DFT results

When a Xe atom (no bond to the surface) of reacted XeF2 (split into Xe (with no bond to the surface), F (on Ge) and F (on Si)) on Si0.5Ge0.5(100) surface with OH bound to the Si atom and H to the Ge atom of each dimer, on alternating sides of the row (coverage 0.82 per nm²) is calculated with r²SCAN on r²SCAN+rVV10 geometries (remark: one random arrangement of the alloy; other products may be lower), the ground-state q_Bader(Xe) is 0.02 e, the Bader charge of Xe with the core hole (hole charge included) is 0.97 e and the ΔN_Bader of the adsorbate (core-hole state minus ground state, overestimates charge transfer) is 0.06.
We ran r²SCAN+rVV10 on one Xe atom in amorphous phase of GeSe2 (at one cell's lowest site, centred 3.31 Å from the nearest atom of the undisturbed glass, closest contact Xe to Se 3.61 Å, at rest) (remark: a learned potential made the glass) and found that its Xe Bader charge is 0.00 e, its max. atomic displ. (host atoms) is 0.35 angstrom and its deformation energy of the glass is 0.12 eV.
We ran r²SCAN on r²SCAN+rVV10 geometries on a Xe atom (no bond to the surface) of reacted XeF2 (split into Xe (with no bond to the surface) and 2 × F (on Hf)) on hydroxylated monoclinic HfO2(001), with 7.6 bridging OH per nm² (coverage 0.95 per nm²) (remark: other products may be lower) and found that its ground-state q_Bader(Xe) is 0.01 e, its Bader charge of Xe with the core hole (hole charge included) is 0.96 e and its ΔN_Bader of the adsorbate (core-hole state minus ground state, overestimates charge transfer) is 0.08.